Calculated properties

When ordered Si₀.₇₅Ge₀.₂₅ (space group Fm3̄m) is calculated with vdW-DF-cx (remark: doubtful: the k-mesh, or the interpolation on it, may be too coarse), the mean density of states in a window of roughly ±0.2 eV centred on EF is 0.447 states/eV per atom and the mean Fermi speed is 14.29 10⁵ m/s.
We ran GGA-PBEsol on Ir₃Li (space group P4/mmm) (remark: doubtful) and found that its mean density of states in a window of roughly ±0.2 eV centred on EF is 0.644 states/eV per atom.
We ran r2SCAN+SOC on Sc₄PAsBi₂ (space group P2/m) and found that its mean density of states in a window of roughly ±0.2 eV centred on EF is 0.248 states/eV per atom.
When TaNbV₂N₄ (space group Pmm2) is calculated with HSE12s, the mean density of states in a window of roughly ±0.2 eV centred on EF is 0.038 states/eV per atom.
When BaSrGa₂Sn₂ (space group P4mm) (constrained to the BaSrGa₂Al₂ lattice) is calculated with r²SCAN, the mean density of states in a window of roughly ±0.2 eV centred on EF is 0.642 states/eV per atom, the Drude plasma energy ħω_p averaged over directions is 4.241 eV, the ωp (basal plane) is 4.961 eV, the Drude plasma frequency for light polarized along c is 2.177 eV, the direction-averaged ρλ is 17.30 10⁻¹⁶ Ω m² and the ρλ perpendicular to the c-axis is 13.46 10⁻¹⁶ Ω m².
When HfWTi₂C₄ (space group Pmmm) is calculated with WC, the mean density of states in a window of roughly ±0.2 eV centred on EF is 0.337 states/eV per atom.
We ran HSE12 on Pt₂AuAl (space group P4/mmm) and found that its mean density of states in a window of roughly ±0.2 eV centred on EF is 0.111 states/eV per atom, its G_VRH is 86.94 GPa, its Young's modulus E in the Hill approximation is 229.8 GPa, its elastic tensor component C11 is 300.7 GPa, its elastic tensor component C12 is 144.2 GPa and its elastic tensor component C13 is 186.7 GPa.
We ran r²SCAN on SrCaIr₄Ge₄ (space group Cmmm) (under biaxial strain of +1.5% in the (001) plane) and found that its mean density of states in a window of roughly ±0.2 eV centred on EF is 0.252 states/eV per atom, its strain energy is 6.205 meV atom⁻¹ and its average of the two in-plane principal stresses (tension taken as positive) is 3.457 GPa.
We ran HSE on MgHfZnGa (space group Pmmm) and found that its mean density of states in a window of roughly ±0.2 eV centred on EF is 0.264 states/eV per atom, its mean Fermi speed is 7.487 10⁵ m/s, its G_VRH is 63.35 GPa, its Young's modulus E in the Hill approximation is 154.5 GPa, its polycrystalline Poisson's ratio ν (Hill average) is 0.219 and its polycrystalline P-wave velocity is 4.704 km/s.
We ran HSE on Ti₄C₂SbTe (space group P6̄m2) and found that its mean density of states in a window of roughly ±0.2 eV centred on EF is 0.458 states/eV per atom.
We ran r²SCAN on Ir₅Cu (space group P4/mmm) and found that its mean density of states in a window of roughly ±0.2 eV centred on EF is 0.896 states/eV per atom, its Drude plasma energy ħω_p averaged over directions is 7.460 eV, its ωp (basal plane) is 7.918 eV, its Drude plasma frequency for light polarized along c is 6.447 eV, its direction-averaged ρλ is 5.460 10⁻¹⁶ Ω m² and its ρλ perpendicular to the c-axis is 4.962 10⁻¹⁶ Ω m².
When Co2SnGe2 (space group P-3m1) (on the lattice of Co2GaGe2) is calculated with vdW-DF-C09, the mean density of states in a window of roughly ±0.2 eV centred on EF is 0.497 states/eV per atom.